Simulation summary

[r²SCAN+rVV10] TaGaPtTe5 (P-3, No. 147): ΔHf = -0.3 eV atom⁻¹